Relaxed structures from a DFT study of these cases:
- Fe on In's site with added H near the interface of amorphous HfO2 on amorphous In2O3
- Fe on In's site near the interface of amorphous HfO2 on amorphous In2O3

They can include metastable forms and reference structures, such as a clean host or a free molecule. Learned potentials proposed many of the starting structures, and made any amorphous part.

A periodic cell (FeHf40In51O158, charge +2, net moment 3 μB), relaxed in r2SCAN:
250
Lattice="11 0 0 0 11 0 0 0 26.2338" pbc="T T T"
O 10.911 9.511 0.021
Hf 5.373 5.497 0.158
Hf 7.749 8.228 0.241
O 9.534 7.223 0.311
O 5.853 9.503 0.253
O 10.967 4.586 0.365
In 9.833 0.247 0.6
O 1.11 0.853 0.553
O 3.793 6.552 0.643
O 7.731 0.907 0.723
In 1.707 5.76 0.726
O 2.726 3.722 0.979
O 2.807 9.678 1.147
In 5.753 0.385 1.379
In 0.767 2.921 1.356
In 4.398 8.375 1.491
O 3.801 1.302 1.579
O 8.685 9.467 1.69
O 9.931 2 1.845
O 6.62 7.522 1.913
In 7.958 2.86 1.963
O 5.575 4.736 1.984
In 10.645 8.434 1.952
O 1.365 7.31 2.225
In 2.153 0.182 2.45
O 6.111 2.106 2.614
In 4.214 3.139 2.626
O 0.955 4.784 2.843
O 8.249 4.668 3.119
O 0.212 10.249 3.136
O 5.66 10.2 3.227
O 1.366 1.984 3.271
In 6.516 5.974 3.391
In 7.471 9.04 3.363
O 4.244 7.561 3.473
In 10.147 5.451 3.627
O 9.716 7.539 3.719
In 2.384 6.507 3.828
In 10.323 1.415 3.869
O 8.285 1.892 4.013
O 3.468 4.555 4.112
In 6.362 0.925 4.508
O 2.704 10.58 4.507
O 4.336 2.017 4.585
In 1.553 3.641 4.603
O 10.401 3.471 4.783
O 6.973 7.537 4.774
In 4.261 9.087 4.93
O 7.878 10.309 4.988
In 0.833 9.654 5.096
In 8.248 3.622 5.275
O 6.372 4.95 5.282
O 2.274 8.091 5.379
O 1.205 5.64 5.499
O 10.742 0.523 5.707
In 4.741 3.732 5.734
O 9.144 5.554 5.695
In 8.879 7.598 5.763
In 3.224 0.927 6.1
O 6.731 2.399 6.112
O 5.117 10.734 6.154
O 1.851 2.612 6.409
O 10.353 8.918 6.497
In 9.024 10.65 6.641
In 6.054 6.391 6.832
In 10.724 4.9 6.929
O 4.642 8.015 6.863
In 2.592 6.734 7.02
O 4.181 5.282 7.117
O 4.251 2.426 7.405
In 0.365 1.619 7.528
O 9.679 3.083 7.483
O 7.428 7.982 7.456
O 1.926 10.923 7.577
In 6.067 1.488 7.814
In 5.773 9.49 7.89
O 1.541 5.017 8.078
O 7.473 10.887 8.081
O 10.094 6.433 8.256
O 10.202 0.081 8.406
In 2.962 3.63 8.491
O 7.122 5.386 8.545
O 1.715 7.677 8.637
In 0.42 9.271 8.575
O 4.746 0.171 8.97
In 8.36 7.104 9.136
O 1.517 2.192 9.348
In 8.754 3.45 9.358
O 6.69 2.479 9.547
In 2.686 0.385 9.581
In 0.7 6.032 9.694
O 9.61 8.808 9.727
In 8.747 10.831 9.973
O 4.055 4.21 10.13
O 10.431 4.395 10.075
In 6.041 4.505 10.102
O 5.922 8.995 10.063
O 1.44 9.956 10.4
O 9.379 1.8 10.638
O 6.704 10.103 10.687
In 5.545 0.977 10.83
In 0.379 2.854 11.114
O 7.708 7.324 11.159
O 3.82 7.37 11.188
O 3.579 1.168 11.342
O 7.822 4.261 11.254
Fe 5.686 7.619 11.284
O 0.55 7.157 11.436
O 1.684 4.713 11.502
In 2.141 8.554 11.747
O 5.742 5.843 11.777
In 9.714 8.253 11.814
In 3.648 5.318 11.982
O 8.982 10.239 12.031
O 6.823 1.095 12.382
In 8.305 2.584 12.426
O 0.942 1.564 12.758
In 7.691 5.798 12.769
O 10.225 3.675 12.874
In 0.251 5.486 12.929
In 3.001 2.223 13.087
O 4.49 3.633 13.087
O 5.806 8.62 13.054
O 9.493 6.756 13.304
O 0.206 9.004 13.299
In 7.156 10.181 13.252
O 3.121 8.984 13.504
In 10.358 10.879 13.473
O 9.269 1.563 14.013
O 7.226 3.474 14.133
O 3.951 6.048 14.105
O 1.616 3.909 14.188
O 3.651 0.953 14.578
Hf 0.133 2.625 14.595
O 6.664 6.013 14.552
O 8.804 9.353 14.621
Hf 4.566 8.053 14.667
Hf 5.404 4.279 14.804
O 0.751 6.385 14.753
In 2.247 10.367 14.771
O 6.898 0.334 15.111
O 0.52 0.511 15.15
Hf 10.476 8.01 15.138
Hf 2.437 5.49 15.52
Hf 7.954 2.188 15.618
O 9.688 3.611 15.647
O 6.263 8.439 15.729
O 1.228 8.791 15.722
O 3.599 3.834 15.897
O 3.895 9.708 16.02
Hf 4.927 0.588 16.179
O 5.915 2.589 16.222
O 9.199 6.502 16.214
O 3.385 7.159 16.297
Hf 7.153 6.817 16.445
Hf 8.077 10.038 16.476
O 9.151 0.792 16.57
O 0.912 2.441 16.581
O 5.714 5.33 16.695
O 10.027 9.271 16.871
Hf 9.399 4.723 17.284
Hf 0.124 0.754 17.391
O 1.776 5.049 17.369
Hf 2.317 8.491 17.392
O 8.05 3.208 17.473
O 6.259 10.69 17.456
O 3.665 1.137 17.602
Hf 2.587 3.101 17.638
O 7.789 8.338 17.75
O 1.531 10.373 17.867
Hf 6.262 3.975 18.009
O 0.696 7.468 18.141
O 7.663 5.6 18.248
O 4.42 3.411 18.533
O 10.627 4.442 18.772
Hf 9.945 8.592 18.822
O 8.501 10.336 18.791
O 1.51 1.646 18.929
O 10.094 1.533 19.015
Hf 6.578 9.64 19.114
O 3.198 9 19.213
Hf 2.938 0.116 19.369
Hf 1.231 5.808 19.379
O 5.84 7.809 19.425
O 2.143 3.863 19.62
O 3.175 6.237 19.599
O 9.069 7.172 19.898
O 4.979 10.708 19.88
Hf 0.249 2.905 20.116
O 6.135 4.462 20.082
Hf 7.148 6.384 20.246
O 10.519 9.869 20.248
Hf 8.95 0.568 20.4
Hf 4.096 3.636 20.501
O 7.213 1.766 20.564
Hf 4.046 7.627 20.568
O 0.525 7.393 20.677
O 3.673 1.67 20.773
O 7.198 10.202 21.037
O 0.31 4.891 21.177
O 1.954 10.698 21.198
O 9.589 2.458 21.313
O 8.446 5.107 21.299
Hf 5.635 0.744 21.514
O 5.501 6.627 21.61
Hf 7.471 3.45 21.809
Hf 9.903 6.514 21.849
Hf 0.863 9.067 21.756
O 1.098 2.429 21.97
O 3.214 4.695 21.955
O 7.825 7.566 21.991
O 5.388 2.828 22.127
O 2.793 7.984 22.106
O 9.332 0.09 22.343
O 10.026 8.503 22.66
O 4.275 10.876 22.706
Hf 2.489 1.025 22.799
Hf 8.056 9.533 22.872
Hf 1.325 4.416 23.012
O 6.507 4.73 23.231
Hf 10.25 1.735 23.252
O 0.549 6.39 23.286
O 6.794 0.28 23.481
O 8.235 2.732 23.479
Hf 6.623 6.736 23.465
Hf 4.459 4.357 23.563
O 6.205 8.77 23.674
O 0.827 0.535 23.782
O 2.993 2.79 23.79
O 9.059 6.288 23.919
O 1.18 8.973 23.853
O 10.764 3.604 23.982
Hf 2.662 7.274 24.078
O 4.683 6.339 24.187
O 2.54 5.21 24.445
Hf 5.056 10.273 24.519
Hf 10.479 7.857 24.717
O 3.153 0.393 24.84
O 8.614 9.039 24.811
O 3.562 8.882 24.941
O 9.367 1.076 24.985
Hf 7.438 1.74 25.063
In 9.4 4.686 25.253
O 5.494 1.102 25.549
O 4.954 3.804 25.467
O 6.871 6.591 25.599
O 1.292 7.344 25.647
Hf 1.817 10.059 25.572
In 3.511 2.209 25.853
O 7.872 3.549 26.131

A periodic cell (FeHf40In51O158, charge +2, net moment 3 μB), relaxed in r2SCAN:
250
Lattice="11 0 0 0 11 0 0 0 26.2338" pbc="T T T"
O 10.878 9.509 0.007
Hf 7.714 8.159 0.206
Hf 5.545 5.512 0.268
O 9.517 7.182 0.275
O 5.835 9.496 0.263
O 10.945 4.572 0.397
O 3.849 6.466 0.522
In 9.821 0.247 0.639
O 1.055 0.845 0.574
In 1.772 5.681 0.563
O 7.722 0.895 0.745
O 2.695 3.685 0.987
O 2.771 9.682 1.135
In 5.723 0.367 1.393
In 0.736 2.909 1.392
In 4.311 8.308 1.375
O 3.773 1.288 1.595
O 6.471 7.22 1.619
O 8.655 9.38 1.662
O 9.888 1.998 1.915
In 10.714 8.352 1.88
In 7.911 2.871 2.011
O 5.574 4.629 2.049
O 1.47 7.23 2.073
In 2.118 0.168 2.461
O 6.096 2.039 2.653
In 4.202 3.09 2.67
O 0.951 4.734 2.878
O 8.192 4.686 3.143
O 0.198 10.191 3.072
O 1.333 1.957 3.298
In 7.484 9.217 3.325
O 5.624 10.206 3.257
In 6.378 6.001 3.415
O 4.278 7.493 3.38
In 10.119 5.387 3.571
In 2.377 6.452 3.743
O 9.951 7.493 3.702
In 10.276 1.46 3.946
O 8.238 1.975 4.094
O 3.5 4.519 4.133
O 7.07 7.619 4.492
O 2.686 10.572 4.51
In 6.339 0.955 4.597
O 4.352 1.997 4.649
In 1.582 3.613 4.612
In 4.25 9.053 4.841
O 10.409 3.47 4.875
In 0.784 9.597 5.026
O 7.877 10.402 5.007
O 2.252 8.063 5.243
In 8.177 3.691 5.337
O 6.348 5.029 5.37
O 1.29 5.617 5.497
O 9.172 5.571 5.649
In 8.876 7.596 5.598
O 10.71 0.485 5.716
In 4.772 3.691 5.817
In 3.217 0.878 6.132
O 5.108 10.679 6.202
O 6.708 2.407 6.258
O 1.871 2.6 6.415
O 10.339 8.889 6.468
O 4.601 7.912 6.674
In 8.982 10.576 6.712
In 10.76 4.904 6.827
In 2.622 6.721 6.918
In 6.002 6.331 7.099
O 4.14 5.196 7.183
O 7.515 7.942 7.185
In 0.332 1.68 7.508
O 4.216 2.313 7.495
O 9.766 3.192 7.623
O 1.914 10.922 7.607
In 5.69 9.372 7.877
In 6.05 1.425 7.981
O 1.483 5.025 8.088
O 7.456 10.791 8.274
O 10.188 0.16 8.375
O 1.614 7.704 8.438
In 2.928 3.634 8.49
O 9.819 6.07 8.451
In 0.459 9.392 8.502
O 7.183 5.225 8.584
In 8.19 7.313 9.091
O 4.755 10.942 9.121
O 5.969 7.802 9.245
O 1.482 2.196 9.335
In 9.003 4.072 9.393
In 2.679 0.403 9.592
In 0.634 6.196 9.566
O 9.676 8.852 9.604
O 6.391 2.335 9.788
In 8.863 0.017 10.014
O 3.987 4.374 10.059
In 6.006 4.389 10.115
O 1.397 9.981 10.386
O 9.449 1.985 10.587
O 10.646 4.618 10.55
In 5.379 0.858 11.014
Fe 5.4 7.749 11.011
In 0.422 2.761 11.151
O 7.976 7.441 11.167
O 7.837 4.287 11.256
O 3.567 7.33 11.306
O 3.44 1.276 11.367
O 0.666 7.063 11.435
O 5.731 5.997 11.544
O 5.181 9.564 11.476
In 9.849 8.22 11.718
In 2.065 8.644 11.82
O 1.894 4.21 11.936
O 7.09 0.806 12.045
In 3.676 5.331 11.956
O 9.094 10.195 11.952
In 8.324 2.561 12.389
In 7.69 5.958 12.596
O 5.728 8.995 12.725
O 0.894 1.466 12.841
In 0.221 5.389 12.826
O 4.584 3.648 13.027
O 10.206 3.584 12.998
In 2.898 2.428 13.099
O 0.276 8.994 13.24
O 9.564 6.775 13.323
In 7.378 10.192 13.352
In 10.466 10.878 13.427
O 3.127 9.153 13.507
O 9.216 1.434 14.024
O 7.123 3.103 14.088
O 3.934 6.054 14.105
O 1.579 3.796 14.422
O 6.837 5.686 14.431
O 3.684 1.058 14.57
O 8.893 9.349 14.644
Hf 0.059 2.575 14.667
O 0.819 6.353 14.672
Hf 4.31 8.038 14.698
Hf 5.464 4.148 14.759
In 2.261 10.505 14.798
O 6.913 0.251 15.132
Hf 10.507 7.918 15.101
O 6.212 8.203 15.092
O 0.495 0.503 15.254
Hf 2.449 5.414 15.505
Hf 7.949 2.119 15.665
O 9.587 3.546 15.685
O 1.224 8.846 15.7
O 3.642 3.792 15.915
O 3.877 9.719 16.087
Hf 4.927 0.621 16.196
O 9.178 6.442 16.159
Hf 7.132 6.78 16.233
O 5.913 2.552 16.265
O 3.361 7.157 16.306
Hf 8.161 10.018 16.528
O 9.195 0.762 16.648
O 5.723 5.333 16.602
O 0.857 2.476 16.683
O 9.932 8.989 16.936
Hf 9.344 4.716 17.303
O 1.822 5.031 17.378
O 7.288 8.395 17.448
Hf 2.327 8.546 17.368
Hf 0.124 0.803 17.475
O 8.007 3.192 17.535
O 6.326 10.854 17.486
O 3.587 1.095 17.59
Hf 2.594 3.087 17.65
Hf 6.233 4.005 17.986
O 1.363 10.297 18.029
O 0.804 7.416 18.09
O 7.631 5.638 18.193
O 4.425 3.372 18.553
O 10.623 4.468 18.76
O 8.559 10.169 18.805
O 1.5 1.642 18.992
Hf 10.216 8.609 18.953
O 10.053 1.567 19.054
Hf 6.561 9.671 19.076
O 3.226 9.02 19.188
Hf 1.272 5.79 19.336
Hf 2.929 0.129 19.42
O 5.839 7.869 19.478
O 2.145 3.863 19.626
O 3.211 6.213 19.611
O 9.039 7.279 19.8
O 4.977 10.745 19.884
Hf 0.229 2.935 20.136
O 6.142 4.484 20.052
Hf 7.154 6.412 20.182
Hf 8.945 0.55 20.428
O 10.557 9.989 20.367
Hf 4.111 3.674 20.517
O 7.226 1.792 20.592
O 0.476 7.506 20.562
Hf 4.047 7.643 20.553
O 3.673 1.699 20.791
O 7.203 10.239 21.022
O 0.31 4.942 21.152
O 8.458 5.148 21.248
O 1.99 10.718 21.243
O 9.588 2.482 21.344
Hf 5.638 0.781 21.515
O 5.492 6.597 21.538
Hf 7.484 3.487 21.811
Hf 9.904 6.555 21.824
Hf 0.89 9.106 21.801
O 1.1 2.474 21.983
O 3.206 4.712 21.979
O 7.826 7.586 21.965
O 5.395 2.865 22.12
O 2.788 8.037 22.076
O 9.29 0.141 22.389
O 10.022 8.534 22.649
O 4.279 10.933 22.73
Hf 2.497 1.077 22.822
Hf 8.039 9.558 22.874
Hf 1.328 4.46 22.998
O 6.502 4.765 23.208
O 0.651 6.482 23.166
Hf 10.244 1.781 23.281
Hf 6.532 6.784 23.371
O 6.794 0.31 23.515
O 8.226 2.779 23.509
Hf 4.468 4.392 23.596
O 6.163 8.818 23.623
O 0.825 0.578 23.796
O 3.02 2.822 23.811
O 9.207 6.281 23.873
O 1.175 9.028 23.86
O 10.767 3.659 23.982
O 4.606 6.412 24.027
Hf 2.648 7.301 24.049
O 2.497 5.227 24.493
Hf 5.043 10.306 24.529
Hf 10.468 7.874 24.69
O 8.58 9.018 24.792
O 3.147 0.432 24.866
O 3.54 8.909 24.95
O 9.376 1.133 25.029
Hf 7.441 1.764 25.087
In 9.386 4.719 25.278
O 6.923 6.558 25.417
O 4.978 3.878 25.498
O 5.491 1.133 25.577
O 1.258 7.338 25.605
Hf 1.789 10.109 25.571
In 3.548 2.252 25.869
O 7.836 3.595 26.175

A periodic cell (FeHf40In51O158, charge +1, net moment 4 μB), relaxed in r2SCAN:
250
Lattice="11 0 0 0 11 0 0 0 26.2338" pbc="T T T"
O 10.892 9.508 0.02
Hf 7.729 8.179 0.216
Hf 5.523 5.505 0.291
O 9.527 7.18 0.27
O 5.848 9.493 0.251
O 10.995 4.59 0.397
In 9.853 0.259 0.603
O 1.094 0.845 0.563
In 1.784 5.735 0.616
O 3.863 6.496 0.581
O 7.75 0.887 0.73
O 2.738 3.701 0.991
O 2.81 9.679 1.124
In 5.76 0.361 1.388
In 0.783 2.925 1.392
In 4.364 8.331 1.459
O 3.808 1.284 1.593
O 6.522 7.288 1.718
O 8.664 9.37 1.689
O 9.932 2.002 1.866
In 10.694 8.373 1.919
In 7.956 2.862 2.014
O 5.598 4.642 2.071
O 1.458 7.281 2.128
In 2.153 0.163 2.451
O 6.126 2.044 2.635
In 4.217 3.086 2.681
O 1.017 4.782 2.883
O 8.282 4.698 3.054
O 0.215 10.222 3.095
O 5.666 10.173 3.231
O 1.394 1.972 3.277
In 6.547 5.926 3.429
O 4.246 7.534 3.438
In 7.488 9.099 3.355
In 10.167 5.385 3.621
O 9.914 7.499 3.74
In 2.376 6.473 3.802
In 10.327 1.417 3.883
O 8.286 1.941 4.066
O 3.519 4.509 4.162
O 2.712 10.565 4.505
In 6.38 0.921 4.553
O 4.39 1.971 4.639
In 1.585 3.626 4.636
O 7.089 7.543 4.61
O 10.44 3.434 4.76
In 4.263 9.049 4.913
O 7.891 10.353 4.997
In 0.821 9.624 5.059
O 2.261 8.07 5.336
O 6.435 4.937 5.366
In 8.33 3.564 5.459
O 1.275 5.613 5.543
O 10.733 0.5 5.694
O 9.211 5.523 5.673
In 8.931 7.559 5.712
In 4.8 3.681 5.795
In 3.25 0.871 6.134
O 6.757 2.335 6.211
O 5.13 10.655 6.213
O 1.899 2.583 6.411
O 10.364 8.921 6.484
O 4.645 7.901 6.74
In 9.007 10.605 6.684
In 10.761 4.981 6.991
In 6.066 6.304 7.001
In 2.648 6.724 7.008
O 4.21 5.193 7.196
O 7.502 7.907 7.291
O 9.655 3.148 7.435
In 0.367 1.66 7.486
O 4.257 2.344 7.473
O 1.926 10.91 7.587
In 6.066 1.387 7.897
In 5.725 9.326 7.977
O 1.572 5.029 8.116
O 7.468 10.771 8.24
O 10.093 6.501 8.285
O 10.213 0.16 8.356
In 2.995 3.631 8.522
In 0.441 9.285 8.532
O 7.269 5.241 8.566
O 1.739 7.694 8.594
O 4.747 0.01 9.022
In 8.297 7.194 9.122
O 1.507 2.214 9.33
In 8.703 3.564 9.338
O 5.893 7.802 9.434
In 2.663 0.401 9.581
O 6.658 2.46 9.595
In 0.72 6.079 9.706
O 9.629 8.916 9.655
O 10.437 4.425 10.034
In 8.866 10.927 9.978
In 6.029 4.555 10.136
O 4.041 4.302 10.151
O 1.372 10.013 10.391
O 9.379 1.893 10.623
In 5.528 0.819 10.864
In 0.374 2.907 11.101
O 8.007 7.359 11.167
Fe 5.617 7.997 11.227
O 6.104 9.756 11.166
O 3.576 1.237 11.298
O 7.774 4.337 11.322
O 3.655 7.52 11.277
O 0.535 7.182 11.446
O 1.687 4.762 11.529
O 5.735 6.097 11.612
In 9.769 8.303 11.772
In 2.04 8.674 11.827
In 3.662 5.481 11.951
O 8.923 10.258 11.991
O 6.855 1.084 12.335
In 8.267 2.639 12.416
In 7.634 6.01 12.72
O 0.986 1.662 12.758
O 10.209 3.716 12.874
In 0.228 5.529 12.936
In 3.018 2.308 13.034
O 4.483 3.745 13.058
O 5.891 8.285 13.112
In 7.058 10.122 13.167
O 0.239 9.093 13.262
O 9.525 6.844 13.402
O 3.192 9.134 13.513
In 10.198 10.846 13.58
O 9.245 1.607 13.999
O 3.957 6.09 14.133
O 7.136 3.347 14.15
O 1.59 3.977 14.218
O 3.65 1.031 14.566
Hf 0.125 2.659 14.557
O 6.756 5.896 14.58
O 8.775 9.376 14.58
Hf 4.478 8.07 14.705
Hf 5.407 4.263 14.802
O 0.78 6.433 14.762
In 2.216 10.462 14.757
O 6.849 0.298 15.077
O 0.472 0.556 15.143
Hf 10.45 7.98 15.129
Hf 2.437 5.491 15.519
Hf 7.926 2.175 15.624
O 9.653 3.604 15.646
O 6.218 8.414 15.7
O 1.199 8.854 15.683
O 3.591 3.832 15.903
O 3.833 9.761 16.064
Hf 4.898 0.616 16.176
O 9.194 6.506 16.239
O 5.892 2.577 16.273
O 3.353 7.196 16.308
Hf 7.131 6.804 16.437
Hf 8.036 10.026 16.453
O 9.125 0.765 16.555
O 0.901 2.478 16.575
O 5.68 5.34 16.702
O 9.972 9.231 16.84
Hf 9.379 4.719 17.278
Hf 0.093 0.815 17.386
O 1.774 5.07 17.373
Hf 2.275 8.558 17.354
O 6.243 10.711 17.448
O 8.029 3.209 17.482
O 3.633 1.159 17.611
Hf 2.572 3.126 17.647
O 7.741 8.351 17.729
O 1.459 10.417 17.88
Hf 6.237 3.979 18.01
O 0.681 7.492 18.107
O 7.64 5.607 18.239
O 4.398 3.429 18.553
O 10.617 4.466 18.766
Hf 9.94 8.614 18.81
O 8.493 10.345 18.786
O 1.486 1.688 18.937
O 10.062 1.579 19.01
Hf 6.566 9.669 19.107
O 3.158 9.047 19.185
Hf 2.911 0.155 19.371
Hf 1.218 5.838 19.357
O 5.819 7.842 19.387
O 2.128 3.898 19.634
O 3.158 6.265 19.59
O 9.046 7.205 19.881
O 4.958 10.723 19.89
Hf 0.232 2.943 20.124
O 6.121 4.477 20.083
Hf 7.132 6.406 20.217
O 10.505 9.906 20.238
Hf 8.942 0.587 20.401
Hf 4.084 3.671 20.521
Hf 4.024 7.678 20.52
O 7.204 1.793 20.571
O 0.496 7.43 20.632
O 3.661 1.7 20.774
O 7.191 10.234 21.035
O 0.287 4.92 21.174
O 1.93 10.748 21.205
O 9.582 2.482 21.321
O 8.429 5.133 21.278
Hf 5.623 0.772 21.517
O 5.479 6.663 21.537
Hf 0.849 9.099 21.732
Hf 7.451 3.482 21.815
Hf 9.896 6.535 21.831
O 1.093 2.472 21.982
O 3.199 4.725 21.982
O 7.807 7.589 21.983
O 5.374 2.848 22.136
O 2.777 8.052 22.055
O 9.328 0.12 22.349
O 10.014 8.525 22.636
O 4.263 10.92 22.718
Hf 2.479 1.063 22.815
Hf 8.049 9.559 22.871
Hf 1.318 4.451 23.016
O 6.473 4.773 23.201
O 0.624 6.453 23.222
Hf 10.24 1.779 23.261
Hf 6.526 6.789 23.398
O 6.791 0.313 23.497
O 8.216 2.763 23.489
Hf 4.445 4.397 23.607
O 6.178 8.822 23.642
O 0.82 0.59 23.805
O 3.002 2.818 23.814
O 1.161 9.03 23.826
O 9.171 6.29 23.893
O 10.754 3.65 23.992
O 4.599 6.42 24.033
Hf 2.639 7.307 24.021
O 2.506 5.233 24.495
Hf 5.044 10.304 24.526
Hf 10.478 7.875 24.686
O 8.597 9.031 24.797
O 3.151 0.424 24.861
O 3.542 8.911 24.909
O 9.371 1.112 24.994
Hf 7.447 1.768 25.082
In 9.411 4.744 25.308
O 4.979 3.884 25.508
O 6.891 6.577 25.466
O 5.501 1.133 25.572
O 1.29 7.381 25.616
Hf 1.806 10.078 25.564
In 3.548 2.237 25.873
O 7.866 3.583 26.164

A periodic cell (FeHf40In51O158, charge +3), relaxed in r2SCAN:
250
Lattice="11 0 0 0 11 0 0 0 26.2338" pbc="T T T"
O 10.913 9.524 0.031
Hf 5.374 5.515 0.159
O 9.527 7.233 0.321
Hf 7.742 8.233 0.262
O 5.845 9.525 0.267
O 10.943 4.595 0.43
O 1.117 0.87 0.546
In 9.823 0.252 0.61
O 3.779 6.562 0.616
O 7.733 0.913 0.731
In 1.702 5.768 0.783
O 2.728 3.739 0.98
O 2.813 9.722 1.145
In 0.782 2.91 1.343
In 5.754 0.401 1.397
In 4.37 8.378 1.477
O 3.812 1.333 1.595
O 8.687 9.47 1.713
O 9.941 2 1.854
O 6.593 7.527 1.892
In 7.971 2.868 1.976
O 5.57 4.743 1.981
In 10.672 8.459 1.958
O 1.42 7.379 2.218
In 2.172 0.21 2.465
O 6.128 2.115 2.633
In 4.232 3.154 2.659
O 1.025 4.863 2.876
O 8.265 4.685 3.086
O 0.231 10.289 3.14
O 1.394 2.025 3.266
O 5.659 10.24 3.273
In 6.538 5.966 3.374
In 7.446 9.074 3.364
O 4.236 7.595 3.462
In 10.153 5.436 3.58
O 9.809 7.536 3.711
In 10.345 1.439 3.876
In 2.387 6.549 3.852
O 8.306 1.934 4.046
O 3.52 4.563 4.153
In 6.397 0.96 4.545
O 2.732 10.624 4.524
O 4.391 2.026 4.638
In 1.594 3.671 4.618
O 7.023 7.527 4.706
O 10.446 3.493 4.754
In 4.278 9.121 4.921
O 7.897 10.332 5.012
In 0.858 9.694 5.095
In 8.305 3.632 5.343
O 6.418 4.947 5.294
O 2.282 8.134 5.402
O 1.31 5.658 5.562
O 10.756 0.561 5.718
O 9.199 5.576 5.662
In 8.949 7.625 5.695
In 4.786 3.739 5.79
In 3.262 0.941 6.137
O 6.784 2.398 6.184
O 5.156 10.746 6.239
O 1.902 2.652 6.433
O 10.401 8.961 6.501
In 9.035 10.657 6.671
In 6.121 6.425 6.8
O 4.672 7.996 6.766
In 10.765 5.001 6.935
In 2.667 6.773 7.049
O 4.258 5.278 7.208
O 7.541 8 7.29
In 0.373 1.698 7.51
O 4.272 2.404 7.479
O 9.716 3.189 7.491
O 1.963 10.96 7.613
In 6.099 1.479 7.876
In 5.801 9.443 7.921
O 1.552 5.06 8.136
O 7.507 10.875 8.223
O 10.106 6.519 8.266
O 10.24 0.166 8.383
In 2.963 3.653 8.492
O 7.296 5.324 8.513
In 0.452 9.304 8.538
O 1.778 7.718 8.683
O 4.803 0.105 9.076
In 8.313 7.233 9.088
In 8.675 3.626 9.32
O 1.498 2.248 9.368
O 5.981 7.941 9.406
In 2.691 0.435 9.599
O 6.65 2.591 9.572
In 0.663 6.09 9.704
O 9.638 8.915 9.684
In 5.986 4.745 10.019
In 8.865 10.96 9.976
O 4.042 4.228 10.167
O 10.306 4.533 10.208
O 1.353 10.072 10.399
O 9.317 1.959 10.635
In 5.557 1.021 10.852
O 3.982 8.511 10.998
O 6.347 9.822 11.042
In 0.322 2.904 11.103
O 7.834 7.456 11.125
Fe 5.539 8.254 11.101
O 3.583 1.233 11.349
O 7.548 4.462 11.441
O 5.424 6.345 11.418
O 1.624 4.781 11.49
O 0.546 7.224 11.459
In 9.679 8.303 11.773
In 1.879 8.8 11.906
In 3.611 5.232 11.995
O 8.945 10.297 11.989
O 6.844 1.164 12.365
In 8.25 2.759 12.46
O 0.91 1.58 12.747
In 7.363 6.187 12.713
O 10.203 3.694 12.912
In 0.112 5.543 12.881
O 5.951 8.362 12.92
In 2.969 2.218 13.109
O 4.486 3.664 13.131
In 7.11 10.2 13.193
O 9.388 6.846 13.33
O 0.207 9.071 13.278
O 3.189 9.11 13.46
In 10.252 10.883 13.541
O 3.5 6.267 13.828
O 9.234 1.597 14.015
O 1.639 3.863 14.151
O 7.228 3.391 14.276
O 6.256 5.984 14.458
O 3.661 0.943 14.589
Hf 0.119 2.624 14.58
Hf 4.469 7.973 14.615
O 8.838 9.391 14.578
O 0.593 6.272 14.806
In 2.219 10.39 14.823
Hf 5.429 4.086 14.889
O 6.891 0.267 15.081
Hf 10.392 7.94 15.141
O 0.492 0.513 15.165
Hf 2.36 5.441 15.448
O 6.278 8.425 15.441
Hf 7.977 2.09 15.684
O 9.686 3.533 15.712
O 1.198 8.746 15.689
O 3.585 3.825 15.878
O 3.852 9.645 16.047
O 9.004 6.401 16.113
Hf 4.924 0.545 16.205
O 3.442 7.085 16.223
O 5.91 2.473 16.299
Hf 7.039 6.773 16.403
Hf 8.04 9.932 16.466
O 9.178 0.659 16.59
O 0.955 2.448 16.562
O 5.747 5.192 16.704
O 9.859 8.919 16.903
Hf 9.342 4.702 17.293
O 1.799 5.039 17.348
Hf 2.363 8.478 17.343
Hf 0.141 0.808 17.413
O 8.061 3.139 17.533
O 6.293 10.725 17.463
O 3.613 1.076 17.588
Hf 2.596 3.099 17.643
O 7.385 8.306 17.636
O 1.4 10.294 17.902
Hf 6.293 3.908 18.094
O 0.785 7.421 18.102
O 7.632 5.578 18.273
O 4.429 3.352 18.544
O 10.625 4.452 18.742
O 8.549 10.174 18.802
O 1.5 1.636 18.934
O 10.067 1.544 19.005
Hf 10.164 8.588 18.955
Hf 6.569 9.628 19.122
O 3.201 8.988 19.176
Hf 1.255 5.791 19.346
Hf 2.927 0.095 19.393
O 5.808 7.835 19.53
O 2.141 3.855 19.603
O 3.19 6.226 19.603
O 9.026 7.26 19.848
O 4.969 10.714 19.878
Hf 0.229 2.917 20.117
O 6.116 4.465 20.114
Hf 7.131 6.401 20.263
O 10.563 9.967 20.343
Hf 8.949 0.538 20.398
O 7.211 1.778 20.544
Hf 4.092 3.622 20.513
O 0.463 7.489 20.59
Hf 4.027 7.618 20.602
O 3.656 1.66 20.783
O 7.201 10.218 21.035
O 0.313 4.929 21.143
O 1.99 10.681 21.218
O 9.586 2.46 21.308
O 8.456 5.123 21.276
Hf 5.641 0.746 21.52
O 5.472 6.609 21.642
Hf 7.477 3.458 21.809
Hf 0.879 9.092 21.823
O 3.207 4.694 21.941
Hf 9.89 6.543 21.851
O 1.096 2.451 21.959
O 7.821 7.563 21.995
O 5.388 2.826 22.125
O 2.756 7.981 22.125
O 9.293 0.122 22.358
O 10.014 8.524 22.672
O 4.278 10.886 22.713
Hf 2.504 1.051 22.802
Hf 8.044 9.55 22.892
Hf 1.321 4.441 22.993
O 6.514 4.739 23.224
O 0.553 6.424 23.232
Hf 10.247 1.75 23.254
O 6.788 0.288 23.489
O 8.236 2.737 23.477
Hf 6.615 6.744 23.48
Hf 4.458 4.377 23.558
O 6.194 8.781 23.674
O 0.827 0.531 23.75
O 3.002 2.807 23.788
O 9.077 6.295 23.92
O 1.172 8.978 23.898
O 10.77 3.626 23.986
Hf 2.651 7.281 24.119
O 4.683 6.351 24.207
O 2.539 5.219 24.416
Hf 5.055 10.289 24.534
Hf 10.464 7.869 24.736
O 3.157 0.425 24.839
O 8.602 9.053 24.824
O 9.376 1.096 24.993
O 3.551 8.903 24.961
Hf 7.443 1.757 25.074
In 9.41 4.701 25.277
O 4.963 3.825 25.459
O 5.5 1.119 25.561
O 6.882 6.596 25.596
O 1.255 7.289 25.648
Hf 1.817 10.109 25.585
In 3.532 2.237 25.861
O 7.88 3.554 26.135
